First-principles data

crystal; case; method; remark; result
W (110), bare; "reaction Mo(cht)(CO)3 → Mo(cht)(CO)2* + CO* (Mo(cht)(CO)3 = tricarbonyl(cycloheptatriene)molybdenum) at a full inhibitor layer of ethanol (bound by EtOH → C2H5O* + ½ H2; 6.7 per nm²), less one molecule per cell,, in-plane cell area 1.48 nm², pressure of the gas 10 Pa"; transition-state theory on r2SCAN+rVV10; "not checked against measurements; a higher saddle may lie on the way; a spectator ligand has slipped on or left its metal; from a constrained structure, not a true saddle; the reference layer relaxed to a lower form; with estimated vibrations"; "log10 of the net rate per site in s⁻¹, ignoring competing reactions (150 °C) -21.7; log10 of the net rate per site in s⁻¹, ignoring competing reactions (250 °C) -18.4; log10 of the net rate per site in s⁻¹, ignoring competing reactions (350 °C) -16.1"
a-HfO2 with an OH site density of 6.7 sites/nm²; "reaction C8H18O3P* + H2O → OctPO3H2 + OH* at a full inhibitor layer of octylphosphonic acid (bound by OctPO3H2 + OH* → PC8H17O3* + H* + H2O; 5.0 per nm²), in-plane cell area 1.19 nm², pressure of the gas 10 Pa"; transition-state theory on optB88-vdW//r2SCAN+rVV10; "r2SCAN+rVV10 missed its lab check on layers' densities and losses; a higher saddle may lie on the way; an unconfirmed saddle; one patch of a glass that a learned potential made; other bonds change too; the loss may only thin the layer; the top comes before the co-reactant splits; with estimated vibrations"; "log10 of the net rate per site in s⁻¹, ignoring competing reactions (150 °C) -13.1; log10 of the net rate per site in s⁻¹, ignoring competing reactions (250 °C) -8.7; log10 of the net rate per site in s⁻¹, ignoring competing reactions (350 °C) -5.8; log10 of the net rate per site in s⁻¹, ignoring competing reactions (450 °C) -3.7"
α-cristobalite SiO2(101) with a surface NH2 density of 4.9 nm⁻²; reaction N-H* + RuCp2 → N-Ru(C5H5)* + CpH (RuCp2 = bis(cyclopentadienyl)ruthenium), in-plane cell area 1.63 nm², pressure of the gas 10 Pa; transition-state theory on rev-vdW-DF2//r2SCAN+rVV10; "this method missed its lab check on sticking probabilities; a higher saddle may lie on the way; the slab has a lower form; the surface is metastable, as it has a lower form"; "log10 of the net rate per site in s⁻¹, ignoring competing reactions (150 °C) -21.2; log10 of the net rate per site in s⁻¹, ignoring competing reactions (250 °C) -16.7; log10 of the net rate per site in s⁻¹, ignoring competing reactions (350 °C) -13.9; log10 of the net rate per site in s⁻¹, ignoring competing reactions (450 °C) -12.0"
clean (100)-oriented TiN surface; "reaction MoO2Cl2 → MoO2Cl2* (between the inhibitors) at a full inhibitor layer of butanoic acid (bound by nPrCOOH → C4H7O2* + ½ H2; 5.6 per nm²), less one molecule per cell,, in-plane cell area 1.78 nm², pressure of the gas 10 Pa"; transition-state theory on optB88-vdW//r2SCAN+rVV10; "not checked against measurements; from a constrained structure, not a true saddle; the adsorbed precursor is ionized, so this holds only at about one per cell; the product can fall back, so it assumes a further step that takes 1 s; the top may be a constrained point on the way into the layer; with estimated vibrations"; "log10 of the net rate per site in s⁻¹, ignoring competing reactions (250 °C) 3.2; log10 of the net rate per site in s⁻¹, ignoring competing reactions (400 °C) -0.8; log10 of the net rate per site in s⁻¹, ignoring competing reactions (550 °C) -3.4"
bare Cu(111); "reaction [C3H3N2]* + Ru(tmm)(CO)3 → [C3H3N2]Ru(tmm)(CO)2* + CO (Ru(tmm)(CO)3 = tricarbonyl(trimethylenemethane)ruthenium) at a full inhibitor layer of imidazole (bound by imidazole → C3H3N2* + ½ H2; 6.1 per nm²), less one molecule per cell,, 1.48 nm² cell, gas at 10 Pa"; transition-state theory on r2SCAN+rVV10; "not checked against measurements; a higher saddle may lie on the way; a spectator ligand has slipped on or left its metal; an unconfirmed saddle; the separated products may be too high; with estimated vibrations"; "log10 of the net rate per site in s⁻¹, ignoring competing reactions (150 °C) -22.7; log10 of the net rate per site in s⁻¹, ignoring competing reactions (250 °C) -18.6; log10 of the net rate per site in s⁻¹, ignoring competing reactions (350 °C) -15.7"